* Al2Ag2Sr (I4/mmm): DFT (PBEsol) resistivity ρ at 300 K 24.2 micro-ohm cm
* tantalum (Ta) (Im-3m), (111) in-plane biaxial strain of -1%: r2SCAN meta-GGA resistivity ρ at 300 K 14.1 micro-ohm cm; vs experiment: unstrained Ta (Im-3m): resistivity 12.3 μΩ cm (298 K, electrical conductivity)